We ran HSE06 on r2SCAN geometries on the O atom (of those within 4 Å) whose 1s level changes most at an O vacancy (charge 0) in a-In–Ga–Zn–O with cation ratio In:Ga:Zn = 10:1:1 (remark: such values missed their lab check; a learned potential made the glass; some sites may ionize in a larger cell; some sites aren't minima in HSE06; some sites include a lasting rearrangement of the glass) and found that its ¹⁷O C_Q magnitude (mean of 26 sites) is 3.79 MHz, its ¹⁷O C_Q magnitude (min of 26 sites) is 1.13 MHz, its ¹⁷O C_Q magnitude (max of 26 sites) is 6.26 MHz, its site-to-site variation in the absolute ¹⁷O quadrupole coupling constant C_Q (1σ, 26 sites) is 1.56 MHz, its mean absolute ¹⁷O NQCC (C_Q) for the 4 sites with a first coordination shell of 2 In and 1 Ga is 5.00 MHz and its average of abs(C_Q) for oxygen-17 over the 6 sites where it is bound to 3 In is 5.44 MHz. We ran HSE06 ΔSCF on an O atom (bonded to 1 C at 1.45 Å and 1 Al at 1.76 Å with an angle of 138°; 2.4 Å from the defect's centre; 0.6 Å into the amorphous Al2O3 from the interface at the C face (000-1) of 4H-SiC) at an O vacancy (charge 0; 1.8 Å into the amorphous Al2O3 from the interface at the C face (000-1) of 4H-SiC) in a stack of 4H-SiC(0001) with an overlayer of Al₂O₃ (remark: atoms' shifts narrowly missed their lab check; one small model of the interface) and found that its ΔEB(O 1s) relative to the same atom in the defect-free system is 0.21 eV. When Ti(CH3C(CH3)O) adsorbed on Si/Ti-terminated C54-TiSi2(131) (axes a < b < c) is calculated with r2SCAN+rVV10//rev-vdW-DF2 (remark: the same calculation in rev-vdW-DF2 missed its lab check), the formation energy referenced to solid Ti and gas-phase CH₄, H₂O and H₂ is 0.54 eV. We ran r2SCAN on r2SCAN+rVV10 geometries on a C atom (bonded to H, 2 C and Ru; C-C 1.42 to 1.44 Å, C-Ru 2.24 Å; one of 5 alike) of intact adsorbed RuCp2 on pristine iridium (111) substrate (adsorbed at a surface density of 0.98 × 10¹⁴ per cm²) (remark: partly dissociated, with a bond stretched by over 18%; at best metastable, as a reacted form is lower) and found that its Bader charge on C in the ground state is -0.09 e and its spread of the C 1s initial-state shifts across like atoms (highest minus lowest) is 0.07 eV.